a Si dangling bond (backed by one Ge, one O and one Si) near the interface of HfO2/SiO2 on Si0.75Ge0.25(001) strained to Si, 0.6 Å into the Si0.75Ge0.25 from interface 1, the upper (001) face of Si0.75Ge0.25 against SiO2, total charge 0, reaction: Si• + HCl → Si-Cl + H | r2SCAN meta-GGA (remark: one path at one site in one model; the molecule starts bonded to another atom; the released atom ends up bonded, not free; an end point may not be fully relaxed; the products have a lower arrangement; not checked against measurements) | reaction energy, ΔE 0.58 eV
aqueous cleavage of the Al-O bond of Al(OH)2(H2O)-OSi(OH)3 (a cluster model of a silicate of Al) by water (helped by NH3), 3 extra explicit H2O, [etchant] = 1 M, hydrolysis pathway | ωB97M-V/C-PCM//B3LYP-D4 (remark: this method missed its lab check; includes the metal's uptake of water; the metal may hold too few waters; forms with a further bridge, which can be much lower, were left out) | G_rel of the reactant complex (RC) at 25 °C, with the infinitely separated reactants set to zero -45.3 kJ mol⁻¹ | free energy change from the separate reactants to the Al-O bond-breaking transition state at 25 °C 40.4 kJ mol⁻¹ | ΔG of the product complex vs. separated reactants (25 °C) -32.8 kJ mol⁻¹
AlCl3 adsorbed on hydroxylated MgO(111), with 13.1 bridging OH per nm², coverage 1.09 per nm², intact | r2SCAN+rVV10 (remark: not checked against measurements) | adsorption energy using one-half the total energy of free Al2Cl6 as the zero -2.22 eV
SiCl2OC(CH3)(CHC(CH3)(O)) adsorbed on Ru/Si-terminated CsCl-type RuSi(110) | r2SCAN+rVV10//rev-vdW-DF2 (remark: the same calculation in rev-vdW-DF2 missed its lab check) | formation energy w.r.t. CH4(g), H2O(g), SiH4(g), HCl(g) and H2(g) 1.59 eV
wurtzite AlN, Si incorporated on the N sublattice, charge +1, spin 1, about Cs symmetry, nucleus: Al with 4 N at 1.86 to 1.93 Å, 4.7 Å from the atom with the most spin, mean of 2 alike | PBEsol on HSE06 geometries (remark: the sign means little, as η is near 1) | ²⁷Al nuclear quadrupole coupling constant (NQCC) -5.80 MHz
α-Si3N4, Fe interstitial, best-case growth conditions for incorporation, μ_Fe = 0 eV with the elemental standard state as zero | r2SCAN with HSE06 band edges (remark: a lower state may be missing; not checked against measurements) | defect formation energy at mid-gap 3.19 eV
wz-GaN with a cation-site La concentration of 16.7%, (0001) thin film under -1% biaxial strain, one quasirandom Ga40La8N48 supercell, monodomain state | r2SCAN+rVV10 | frozen-ion piezoelectric constant e33 -1.02 C/m2 | ionic contribution to the piezoelectric coefficient e33 1.80 C/m2 | clamped-ion elastic modulus C33 381 GPa
gaseous Ir(allyl)(CO)3, name: (allyl)tricarbonyliridium | ωB97X-D3(BJ) | E_ZPE 2.637 eV
Si in Fd-3m, ordered alloy with Be on 1 of 16 Si sites, neutral Si15Be cell of symmetry F-43m | RPBE | average cell edge a reduced to the host unit cell 5.459 angstrom
H-transfer step from adsorbed CH3C(O)CHC(CH2)O to the Ru(10-11) surface, CH3C(O)CHC(CH2)O* → CH2C(O)CHC(CH2)O* + H* | RPBE//rev-vdW-DF2 (remark: not checked against measurements) | reaction energy E_rxn, non-interacting separate adsorbates -0.29 eV
gaseous Ru(EtCp)(dmpd)⁻, doublet, rearranged, anion of: (2,4-dimethylpentadienyl)(ethylcyclopentadienyl)ruthenium (DER) | ωB97X-D3(BJ) (remark: the ion is at best metastable) | shortest Ru–C distance 2.051 angstrom
gas-phase dissociative ionization e⁻ + AlMe2(NMe2) → AlMe(NMe2) + CH3⁺ + 2 e⁻ | PBE0-D3(BJ)//ωB97X-D3(BJ) (remark: not checked against measurements) | thermochemical reaction threshold ΔE(0 K) 13.41 eV
ferroelectric orthorhombic (Pca2_1) HfO2(111) sandwiched between short-circuited Ir(111) electrodes, 6 cation layers thick, fcc Ir strained to match the film, abrupt interfaces, single domain, polarization referenced to cubic fluorite | LDA on r2SCAN+rVV10 geometries (remark: the same calculation in HSE06 missed its lab check) | Schottky barrier for electrons Φ_Bn (P away from the contact) 2.03 eV | Φ_n (P pointing toward the interface) 2.16 eV | hole Schottky barrier height with polarization pointing away from the interface 2.23 eV | hole Schottky barrier height with polarization pointing toward the interface 2.11 eV
zinc-blende GeSi in #216, Gd incorporated on the Si sublattice | HSE06 hybrid DFT (remark: not checked against measurements) | maximum stable charge state 1 e | lowest stable defect charge state -1 e
non-crystalline Y2Si2O7, reaction Y-O + H2O → Y-OH + H-O of one molecule with one Y-O bond, search over bonds of this kind, lowest result | PBE0-D3(BJ) on r2SCAN+rVV10 geometries (remark: the same calculation in r2SCAN+rVV10 missed its lab check on reaction energies; a learned potential made the glass; the search is unsure in glasses with a metal; the attacked bond doesn't fully break) | reaction energy relative to the gas-phase molecule and the pristine glass (negative = exothermic) -1.72 eV
NH3 adsorbed on Mo(110) precovered with 10.7 F per nm², 1.12 nm² cell | rev-vdW-DF2 (remark: this method missed its lab check on clean surfaces; the layer has a lower arrangement that the search missed) | adsorption energy (negative values indicate binding) -1.27 eV | shift in adsorption energy vs. the clean surface (positive if weaker) -0.16 eV